When CsRb2KS2 in P-4m2 is calculated with PBEsol+D3(BJ), the calculated bandgap is 1.80 eV.